{"formula": "ScAl", "sg": "No. 221", "case": "oxygen trapped by the scandium vacancy, 2 Al and 3 Sc around the oxygen atom", "xc": "r2SCAN", "O vibrational energy ħω (lowest of three modes, frozen host lattice) [meV]": 40, "ħω_2 of O in the frozen host (ω_1 ≤ ω_2 ≤ ω_3) [meV]": 43, "highest of the three localised-mode energies of oxygen (frozen host) [meV]": 74}
{"formula": "Ni₃Al", "sg": "No. 221", "case": "oxygen diffusing interstitially, highest-energy TS for 3D migration, O coordination: 1 Al + 3 Ni", "xc": "r2SCAN", "remark": "run without spin, though r2SCAN would give the crystal moments", "lower O vibrational frequency ħω normal to the jump path in a rigid host lattice [meV]": 75, "vibrational quantum of O for the higher of two modes orthogonal to the reaction coordinate (rigid host) [meV]": 79}